DFT results

Mg4Au2Sn (space group R-3m), In substituting for Sn, 1 in 4 by r2SCAN -> length of lattice vector a 4.641 Å, cell parameter along the c axis 23.34 Å, doped-site bond distance d_avg, averaged over the 14 nearest neighbours 3.141 Å, ΔV/V (per-atom volumes) -0.590 %
rhombohedral zinc metasilicate (space group R3m), point defect N_O (site 1 of 3), doped with 16.7% nitrogen by PBEsol+U -> total spin magnetic moment of the cell 0.991 μ_B, maximum site-projected spin moment 0.507 μ_B
tetragonal Al2 Ir1 Ru3 Ta2(110) surface (space group P4mm), 10.8-Å-thick slab by PBEsol -> DOS within ~0.2 eV of E_F 0.354 states/eV per atom
NbVFe2 (space group P4/mmm), neutral V vacancy, 32-atom cell by r²SCAN+rVV10 (remark: doubtful) -> DOS within ~0.4 eV of E_F 0.842 states/eV per atom, spin polarisation near the Fermi level 11.12 %, total spin magnetic moment of the cell 21.74 μ_B, maximum site-projected spin moment 2.584 μ_B
monoclinic Mg1 Pb7 S7 Se1 (space group Cm) by PBEsol -> harmonic mean of the directional hole effective masses 0.262 m0, ΔH_mix relative to MgPb7Se8 (C2/m) and MgPb7S8 (C2/m) 2.631 meV/atom
monoclinic Au2 Ga4 Sr3 (space group C2/m) by MACE-MPA-0 (machine-learned potential) -> lowest zone-center optical phonon frequency (negative if imaginary) 15.40 cm^-1
CoNi2Al2, (10-11) film, about 9 Å thick (on the ordered crystal's own axes), with In for the outermost Al by HSE06 -> DOS within ~0.2 eV of E_F 0.262 states/eV per atom
orthorhombic C1 Hf2 Ni1 (space group Cmcm) by BLYP -> DOS within ~0.2 eV of E_F 0.434 states/eV per atom
orthorhombic N2 Pb1 S2 (space group P2_12_12_1), point defect S_Pb⁰, 40-atom supercell by HSE06 -> calculated largest eigenvalue gap in the neighborhood of the Fermi level 1.300 eV, calculated E_LUMO − E_HOMO 1.300 eV
ZrCoNiSn (space group F-43m), (110) surface, 6.6 Å film by r2SCAN -> average nearest-neighbour interatomic distance 2.590 Å, film thickness t from the outermost nuclear positions 4.571 Å, shortest interatomic distance d_min 2.514 Å
monoclinic Al1 Ru2 Sc8 (space group Cm), point defect Y_Sc (5-fold site), substitution level 1/24 by r2SCAN -> length of lattice vector a 8.073 Å, unit cell dimension b 14.77 Å, cell parameter along the c axis 4.875 Å, doped-site bond distance d_avg, averaged over the 5 nearest neighbours 3.085 Å, ΔV/V (per-atom volumes) 0.932 %
monoclinic Ag3 In5 Sn1 (space group Cm), point defect V_In⁰ (site 2 of 5), relative to the pure elements, supercell of 27 atoms by r²SCAN+SOC (remark: doubtful: it includes the strain energy of another functional's geometry) -> E_form 0.41 eV
orthorhombic Lu2 O5 Zr1 (space group Cmcm) by PBEsol -> harmonic mean of the directional hole effective masses 1.593 m0, Hill shear modulus 55.24 GPa, VRH Young's modulus 148.3 GPa, Hill-averaged Poisson ratio 0.342, polycrystalline longitudinal sound velocity 5.604 km/s
trigonal barium metatantalate (space group P-31m) by PBEsol -> B_0 96 GPa
Mg3Y3PdCu2 (space group P-62m), (10-10) surface, 19.2 Å film by r2SCAN -> average nearest-neighbour interatomic distance 2.810 Å, film thickness t from the outermost nuclear positions 17.78 Å, shortest interatomic distance d_min 2.678 Å
Pd7Te (space group Fm-3m), neutral Te vacancy, 32-atom cell by optB86b-vdW -> DOS within ~0.4 eV of E_F 1.325 states/eV per atom